Calculated properties

- Tl$_{2}$HfSe$_{3}$ (space group P2$_{1}$/m, monoclinic): r2SCAN+rVV10 electric field gradient V$_{zz}$ at Hf -3.93 ×10²¹ V/m², Hf quadrupolar asymmetry parameter η$_{Q}$ 0.34, unsigned quadrupole coupling constant (QCC) of Hf 320 MHz, highest NQR transition frequency for Hf 67.7 MHz
- Y$_{3}$ZnGa$_{3}$Sn$_{2}$ (space group P-62m, hexagonal): DFT-r2SCAN electric field gradient V$_{zz}$ at Y 2.47 ×10²¹ V/m², Y quadrupolar asymmetry parameter η$_{Q}$ 0.44, electric field gradient V$_{zz}$ at Zn -1.75 ×10²¹ V/m², Zn quadrupolar asymmetry parameter η$_{Q}$ 0.00, unsigned quadrupole coupling constant (QCC) of Zn 5.16 MHz, highest NQR transition frequency for Zn 1.55 MHz
- Ba$_{2}$LuBiO$_{6}$ (space group R-3, rhombohedral): DFT-r2SCAN electric field gradient V$_{zz}$ at O 8.35 ×10²¹ V/m², O quadrupolar asymmetry parameter η$_{Q}$ 0.05, unsigned quadrupole coupling constant (QCC) of O 5.17 MHz, highest NQR transition frequency for O 1.55 MHz
- Ca$_{2}$RhCu$_{2}$ (space group Immm, orthorhombic): DFT-r2SCAN electric field gradient V$_{zz}$ at Ca -2.17 ×10²¹ V/m², Ca quadrupolar asymmetry parameter η$_{Q}$ 0.19, unsigned quadrupole coupling constant (QCC) of Ca 2.14 MHz, highest NQR transition frequency for Ca 0.458 MHz, electric field gradient V$_{zz}$ at Rh -5.35 ×10²¹ V/m², Rh quadrupolar asymmetry parameter η$_{Q}$ 0.21
- Cs$_{3}$RbF (space group P2$_{1}$/c, monoclinic): r2SCAN+rVV10 electric field gradient V$_{zz}$ at Rb -0.20 ×10²¹ V/m², Rb quadrupolar asymmetry parameter η$_{Q}$ 0.99, unsigned quadrupole coupling constant (QCC) of Rb 0.633 MHz, highest NQR transition frequency for Rb 0.364 MHz, electric field gradient V$_{zz}$ at F -0.19 ×10²¹ V/m², F quadrupolar asymmetry parameter η$_{Q}$ 0.88
- CsNaBa$_{2}$I$_{6}$ (space group R3, rhombohedral): r2SCAN+rVV10 electric field gradient V$_{zz}$ at Cs 4.45 ×10²¹ V/m², Cs quadrupolar asymmetry parameter η$_{Q}$ 0.00, unsigned quadrupole coupling constant (QCC) of Cs 0.369 MHz, highest NQR transition frequency for Cs 0.079 MHz, electric field gradient V$_{zz}$ at Na -0.036 ×10²¹ V/m², Na quadrupolar asymmetry parameter η$_{Q}$ 0.00
- AuTi$_{4}$N$_{2}$S (space group P-6m2, hexagonal): DFT-r2SCAN electric field gradient V$_{zz}$ at N -0.08 ×10²¹ V/m², N quadrupolar asymmetry parameter η$_{Q}$ 0.00, unsigned quadrupole coupling constant (QCC) of N 0.040 MHz, highest NQR transition frequency for N 0.030 MHz, electric field gradient V$_{zz}$ at S 3.34 ×10²¹ V/m², S quadrupolar asymmetry parameter η$_{Q}$ 0.00
- Rh$_{2}$PdZn$_{9}$ (space group P4/mmm, tetragonal): DFT-r2SCAN electric field gradient V$_{zz}$ at Pd -0.23 ×10²¹ V/m², Pd quadrupolar asymmetry parameter η$_{Q}$ 0.00, unsigned quadrupole coupling constant (QCC) of Pd 3.59 MHz, highest NQR transition frequency for Pd 1.08 MHz
- SrNiOS (space group P4/nmm): DFT-r2SCAN electric field gradient V$_{zz}$ at Sr 9.73 ×10²¹ V/m², Sr quadrupolar asymmetry parameter η$_{Q}$ 0.02, unsigned quadrupole coupling constant (QCC) of Sr 71.8 MHz, highest NQR transition frequency for Sr 12.0 MHz, electric field gradient V$_{zz}$ at Ni 5.18 ×10²¹ V/m², Ni quadrupolar asymmetry parameter η$_{Q}$ 0.15
- Y$_{3}$Ni$_{2}$AuIn$_{3}$ (space group P-62m, hexagonal): DFT-r2SCAN electric field gradient V$_{zz}$ at In -12.8 ×10²¹ V/m², In quadrupolar asymmetry parameter η$_{Q}$ 0.38, unsigned quadrupole coupling constant (QCC) of In 239 MHz, highest NQR transition frequency for In 39.4 MHz
- TlGeAsO$_{4}$ (space group P2$_{1}$/m, monoclinic): r2SCAN+rVV10 electric field gradient V$_{zz}$ at As -26.5 ×10²¹ V/m², As quadrupolar asymmetry parameter η$_{Q}$ 0.19, unsigned quadrupole coupling constant (QCC) of As 200 MHz, highest NQR transition frequency for As 100 MHz
- Cs$_{5}$KF$_{6}$ (space group C2/m, monoclinic): DFT-r2SCAN electric field gradient V$_{zz}$ at K -0.18 ×10²¹ V/m², K quadrupolar asymmetry parameter η$_{Q}$ 0.76, unsigned quadrupole coupling constant (QCC) of K 0.262 MHz, highest NQR transition frequency for K 0.143 MHz
- CaY$_{2}$Cu$_{3}$ (space group P4/mmm, tetragonal): DFT-r2SCAN electric field gradient V$_{zz}$ at Ca -1.00 ×10²¹ V/m², Ca quadrupolar asymmetry parameter η$_{Q}$ 0.00, unsigned quadrupole coupling constant (QCC) of Ca 0.985 MHz, highest NQR transition frequency for Ca 0.211 MHz, electric field gradient V$_{zz}$ at Y 0.70 ×10²¹ V/m², Y quadrupolar asymmetry parameter η$_{Q}$ 0.00
- SrMgAu$_{2}$Al (space group I-4m2, tetragonal): DFT-r2SCAN electric field gradient V$_{zz}$ at Sr 3.78 ×10²¹ V/m², Sr quadrupolar asymmetry parameter η$_{Q}$ 0.00, unsigned quadrupole coupling constant (QCC) of Sr 27.9 MHz, highest NQR transition frequency for Sr 4.65 MHz, electric field gradient V$_{zz}$ at Mg 0.47 ×10²¹ V/m², Mg quadrupolar asymmetry parameter η$_{Q}$ 0.00
- RbKHfTe$_{3}$ (space group P2$_{1}$/m, monoclinic): r2SCAN+rVV10 electric field gradient V$_{zz}$ at Rb 2.87 ×10²¹ V/m², Rb quadrupolar asymmetry parameter η$_{Q}$ 0.77, unsigned quadrupole coupling constant (QCC) of Rb 9.27 MHz, highest NQR transition frequency for Rb 5.07 MHz, electric field gradient V$_{zz}$ at K -1.49 ×10²¹ V/m², K quadrupolar asymmetry parameter η$_{Q}$ 0.30
- K2GdIrO6 (space group Fm-3m): DFT-r2SCAN electric field gradient V$_{zz}$ at K 0.00 ×10²¹ V/m², electric field gradient V$_{zz}$ at Gd 0.00 ×10²¹ V/m², electric field gradient V$_{zz}$ at Ir 0.00 ×10²¹ V/m², electric field gradient V$_{zz}$ at O 6.17 ×10²¹ V/m², O quadrupolar asymmetry parameter η$_{Q}$ 0.00, unsigned quadrupole coupling constant (QCC) of O 3.82 MHz